Simulation summary

DFT (r2SCAN) run on 3C-carborundum [F-43m], Mo at the Si position finished: minimum Mo–C interatomic distance in charge state +1 = 2.00 Å, Mo dopant offset from the lattice site at q = +1 = 0.00 Å, minimum Mo–C interatomic distance in charge state 0 = 2.04 Å, Mo dopant offset from the lattice site at q = 0 = 0.01 Å